AFQMC on cohesion (against r2SCAN+rVV10) run on tetragonal Al2CS (I-42d) finished: correction by AFQMC to the cohesive energy = -0.11 eV per atom
AFQMC on cohesion (against r2SCAN) run on beta-Y2Si2O7 (C2/m) finished: correction by AFQMC to the cohesive energy = 0.05 eV per atom
AFQMC on cohesion (against r2SCAN+rVV10) run on rhombohedral ordered Ga0.5Al0.5Sb (R3m) finished: correction by AFQMC to the cohesive energy = 0.00 eV per atom
AFQMC on cohesion (against r2SCAN+rVV10) run on rhombohedral RbInTe2 (R-3m) finished: correction by AFQMC to the cohesive energy = -0.10 eV per atom
AFQMC on cohesion (against r2SCAN) run on rhombohedral ordered MgTe0.5Se0.5 (R3m) finished: correction by AFQMC to the cohesive energy = 0.01 eV per atom
AFQMC on cohesion (against r2SCAN) run on thortveitite-type Cd2As2O7 (C2/m) finished: correction by AFQMC to the cohesive energy = 0.04 eV per atom